Within optB88-vdW, the Y2Pt3Cu (10-10) surface in P6_3/mmc (4.7 Å film) is found to have a work function of 3.79 eV. the PtCu4Ga (10-10) surface in P-3m1 (10.8 Å film) was studied in SG4, where its work function equals 4.58 eV. Within r²SCAN, a (11-20) surface slab of MgSc2Au4In (about 12 Å thick ({110} on the underlying cubic axes), with Al for the outermost In) is found to have a work function of 3.99 eV. Within vdW-DF, the Mn2FeAl3 (110) surface in P4/mmm (4.0 Å film) is found to have a work function of 4.29 eV. Within LDA, the (100) surface of Zn2In3 in P4/mbm (14.4 Å film) is found to have a work function of 4.10 eV. the ZnSn4 (110) surface in Ccce (11.3 Å film) was studied in HSE06, where its work function equals 4.17 eV. the Ta2Fe3Co (10-10) surface in P6_3/mmc (4.1 Å film) was studied in HSE03, where its work function equals 4.17 eV. the ZrAuGa (11-20) surface in P6_3mc (4.4 Å film) was studied in HSE06, where its work function equals 4.47 eV. Within r²SCAN, the Zn2ZrGe2 (110) surface in Cmcm (11.2 Å film) is found to have a work function of 4.62 eV. The (100) surface of PtAl3 in Pnma (10.2 Å film) was studied in HSE12s, where its work function equals 4.24 eV. The (010) surface of Cu5Sb in C2/m (7.5 Å film) was studied in LDA, where its work function equals 4.70 eV. A (10-10) surface slab of CoSn (about 10 Å thick, with Pb for the outermost Sn) was studied in HSE06 (remark: doubtful: the result may owe much to the strain of another method's geometry), where its work function equals 4.21 eV. the MnAl2 (010) surface in Fddd (7.9 Å film) was studied in r²SCAN (remark: doubtful), where its work function equals 4.69 eV. Within optB88-vdW, the Ti3Se4 (110) surface in C2/m (6.7 Å film) is found to have a work function of 4.92 eV. the Mg5AgIn4 (110) surface in P4/mmm (9.2 Å film) was studied in LDA, where its work function equals 3.84 eV. the CaTi2Ir3 (101) surface in P4/mmm (8.7 Å film) was studied in r²SCAN, where its work function equals 3.60 eV. Within PBEsol, the (110) surface of Ir2Rh in P4/mmm (7.6 Å film) is found to have a work function of 5.51 eV. the V5Cr4Zn (110) surface in P4/mmm (8.2 Å film) was studied in HISS, where its work function equals 4.90 eV. Within r²SCAN, the TiV3 (001) surface in Cmcm (8.4 Å film) is found to have a work function of 4.55 eV. Within PBEsol, the Al2B3As3Sb2 (010) surface in Imm2 (7.5 Å film) (remark: doubtful: the cells may differ in a second way, such as a distortion that only some of them made, so their differences needn't come from the stated change) is found to have a work function of 4.37 eV. Within r2SCAN+D3(BJ), a freestanding sheet of Te2Se in R3m (4 layers) (remark: doubtful) is found to have a work function of 5.83 eV. the PdPtGe (11-20) surface in P3m1 (8.1 Å film) was studied in HSE06, where its work function equals 4.72 eV. Within HLE16, the HfSi2C3 (100) surface in Imm2 (4.8 Å film) is found to have a work function of 5.06 eV. the Pd7Cu4Ga (10-10) surface in P-3m1 (11.0 Å film) was studied in PBEsol, where its work function equals 4.87 eV. the 4H-elemental silver (11-20) surface (5.7 Å film) was studied in HSE06 (remark: doubtful), where its work function equals 3.92 eV. In experiments on Ag (Fm-3m), the work function is 4.74 eV. the HfTi2Al2 (100) surface in P4/mbm (3.7 Å film) was studied in PBEsol, where its work function equals 4.11 eV. Within PBEsol+SOC, the U2Co2Sn (100) surface in P4/mbm (7.2 Å film) is found to have a work function of 3.25 eV. Within HSE06, the (10-10) surface of W2Fe3Si in P63/mmc (8.1 Å film) (remark: doubtful) is found to have a work function of 4.57 eV. A (10-10) surface slab of Fe3Ga (about 13 Å thick) was studied in HSEsol (remark: doubtful), where its work function equals 4.58 eV. Within LDA, the MgIn2 (10-10) surface in P-62m (4.8 Å film) is found to have a work function of 3.67 eV. Within LDA, the Pd3Sb2 (010) surface in Ibam (21.7 Å film) is found to have a work function of 4.65 eV. the Ca3ZrPd4 (110) surface in P4/mmm (12.0 Å film) was studied in HISS, where its work function equals 3.27 eV.